Simulation summary

[rVV10] Ca2HFCl2 (P-4m2): G_VRH = 28.04 GPa, Hill-averaged Young's modulus = 71.74 GPa, C11 = 100.5 GPa, C12 = 31.85 GPa, C13 = 42.92 GPa, C33 = 60.73 GPa
[PET-OMat-S (machine-learned potential)] PdNi2B (Cmcm): G_VRH = 56.81 GPa, Hill-averaged Young's modulus = 155.7 GPa, largest normal-mode wavenumber at the simulation cell's Brillouin-zone center = 536.5 cm^-1, Poisson's ratio (Hill) = 0.370, longitudinal wave velocity of the polycrystalline aggregate = 5.458 km s⁻¹, transverse acoustic velocity v_T in polycrystalline form = 2.476 km s⁻¹
[DFT-r2SCAN] ordered Sc0.75Al0.25N (P-43m): G_VRH = 54.12 GPa, Hill-averaged Young's modulus = 145.9 GPa, energy of mixing ΔE_mix (reference states: AlN and ScN, both in space group F-43m) = 78.02 meV per atom, Poisson's ratio (Hill) = 0.348, longitudinal wave velocity of the polycrystalline aggregate = 8.296 km s⁻¹, transverse acoustic velocity v_T in polycrystalline form = 4.002 km s⁻¹
[SevenNet-0 (machine-learned potential)] ordered Mg0.25Zn0.75S0.5Te0.5 (Pm): G_VRH = 13.19 GPa, Hill-averaged Young's modulus = 36.24 GPa, Poisson's ratio (Hill) = 0.374, longitudinal wave velocity of the polycrystalline aggregate = 3.857 km s⁻¹, transverse acoustic velocity v_T in polycrystalline form = 1.731 km s⁻¹, Debye temperature from elastic constants = 197.6 K
[MACE-MPA-0 (machine-learned potential)] ordered Mg1.5Zn0.5VO4 (R-3m): G_VRH = 65.72 GPa, Hill-averaged Young's modulus = 172.8 GPa, largest normal-mode wavenumber at the simulation cell's Brillouin-zone center = 730.2 cm^-1, energy of mixing ΔE_mix (reference states: Mg2VO4 and Zn2VO4, both in space group Fd-3m) = -2.667 meV per atom, Poisson's ratio (Hill) = 0.315, longitudinal wave velocity of the polycrystalline aggregate = 7.789 km s⁻¹
[PET-OMat-S (machine-learned potential)] TiTa2Se4 (C2/m): G_VRH = 54.49 GPa, Hill-averaged Young's modulus = 135.9 GPa, Poisson's ratio (Hill) = 0.247, longitudinal wave velocity of the polycrystalline aggregate = 4.317 km s⁻¹, transverse acoustic velocity v_T in polycrystalline form = 2.502 km s⁻¹, Debye temperature from elastic constants = 305.7 K
[PET-OMat-S (machine-learned potential)] Pd2Cd5In (P3m1): G_VRH = 22.06 GPa, Hill-averaged Young's modulus = 60.17 GPa, largest normal-mode wavenumber at the simulation cell's Brillouin-zone center = 156.9 cm^-1, Poisson's ratio (Hill) = 0.364, longitudinal wave velocity of the polycrystalline aggregate = 3.413 km s⁻¹, transverse acoustic velocity v_T in polycrystalline form = 1.578 km s⁻¹
[DFT-PBEsol] ordered Sn0.125Ge0.625Si0.25 (I-4): G_VRH = 47.38 GPa, Hill-averaged Young's modulus = 116.1 GPa, C11 = 117.0 GPa, C12 = 46.76 GPa, C13 = 47.47 GPa, C33 = 116.5 GPa
[PET-OMAD-S (machine-learned potential)] ordered Hf0.5Zr0.5Si2 (P-1): G_VRH = 92.77 GPa, Hill-averaged Young's modulus = 224.8 GPa, largest normal-mode wavenumber at the simulation cell's Brillouin-zone center = 437.7 cm^-1, energy of mixing ΔE_mix (reference states: HfSi2 and ZrSi2, both in space group Cmcm) = 0.761 meV per atom, Poisson's ratio (Hill) = 0.212, longitudinal wave velocity of the polycrystalline aggregate = 6.216 km s⁻¹
[HSE06+D3] AsPN2F4 (Cm): G_VRH = 7.21 GPa, Hill-averaged Young's modulus = 18.74 GPa, energy of mixing ΔE_mix (reference states: PNF2 and AsNF2, both in space group Cmc21) = 9.240 meV per atom, Poisson's ratio (Hill) = 0.300
[PET-OMat-S (machine-learned potential)] Sc2GeS (R-3m): G_VRH = 38.03 GPa, Hill-averaged Young's modulus = 98.14 GPa, C11 = 111.2 GPa, C12 = 55.46 GPa, C13 = 59.56 GPa, C33 = 134.1 GPa
[SevenNet-0 (machine-learned potential)] MnAuZn6 (P4/mmm) (remark: doubtful: it relaxed to a cell whose proportions differ from the given one's by over 8%): G_VRH = 5.28 GPa, Hill-averaged Young's modulus = 15.53 GPa, C11 = 105.9 GPa, C12 = 86.22 GPa, C13 = 82.16 GPa, C33 = 92.53 GPa
[PET-MAD-S 1.6 (machine-learned potential)] Mg2Zr5ScRu4 (I4/mmm): G_VRH = 44.24 GPa, Hill-averaged Young's modulus = 114.6 GPa, largest normal-mode wavenumber at the simulation cell's Brillouin-zone center = 265.4 cm^-1, energy of mixing ΔE_mix (reference states: MgSc3Ru2 and MgZr3Ru2, both in space group P4/mmm) = -6.915 meV per atom, Poisson's ratio (Hill) = 0.295, longitudinal wave velocity of the polycrystalline aggregate = 4.680 km s⁻¹
[MACE-MPA-0 (machine-learned potential)] MgIn2P2 (P6_3/mmc): G_VRH = 25.85 GPa, Hill-averaged Young's modulus = 67.50 GPa, C11 = 92.48 GPa, C12 = 36.72 GPa, C13 = 36.97 GPa, C33 = 117.0 GPa
[MACE-MPA-0 (machine-learned potential)] La8As5P (I-4): G_VRH = 32.95 GPa, Hill-averaged Young's modulus = 82.29 GPa, C11 = 119.9 GPa, C12 = 21.21 GPa, C13 = 22.94 GPa, C33 = 117.5 GPa
[DFT-HSE06] ordered Mg0.25Hg0.25Zn0.5Se0.75S0.25 (Cm): G_VRH = 21.80 GPa, Hill-averaged Young's modulus = 58.00 GPa, energy of mixing ΔE_mix (reference states: MgHgZn2Se4 and MgHgZn2S4, both in space group Cm) = -8.499 meV per atom, Poisson's ratio (Hill) = 0.330, longitudinal wave velocity of the polycrystalline aggregate = 4.038 km s⁻¹, transverse acoustic velocity v_T in polycrystalline form = 2.033 km s⁻¹